Calculated properties

1. m-hafnium oxide, substitutional S impurity at the O site adjacent to a substitutional La impurity at the Hf site, charge 0, spin 1/2, on the O site with 3 Hf at a mean 2.08 Å, about C1 symmetry, nucleus: Hf with 7 O at 2.05 to 2.26 Å and 1 S at 2.74 Å, 2.74 Å from the atom with the most spin: DD-PBE0 on HSE06 geometries (remark: this charge is never the stable one; the isotropic part lacks core polarization) A$_{iso}$(¹⁷⁷Hf) -10.7 MHz, ¹⁷⁷Hf anisotropic hyperfine parameter b (A∥ = a + 2b) 0.31 MHz